DFT (r2SCAN) predicts that DyOF (P4/nmm, No. 129) has an E_form of -4.24 eV per atom.
DFT (r2SCAN) gives La9BaGe2S8 (Pmma, No. 51) an E_form of -2.17 eV per atom.
DFT (r2SCAN) gives the Pt-Cu-Au compound Pt4Cu3Au12 (P6_3/m, No. 176) an E_form of 0.02 eV per atom.
r2SCAN+U gives FeMg7Si4O16 (P-1, No. 2) an E_form of -3.04 eV per atom.
r2SCAN+rVV10 gives Nb2MoO6(SO4)2 (R-3) an E_form of -2.07 eV per atom.
DFT (r2SCAN) predicts that the K-Ba-Pt compound KBa2Pt8 (P3m1, No. 156) has an E_form of -0.54 eV per atom.
DFT (r2SCAN) predicts that AlW2GeSi2 (Aem2, No. 39) has an E_form of -0.16 eV per atom.
DFT (r2SCAN) gives V12Re3Ru (Pm-3m) an E_form of -0.32 eV per atom.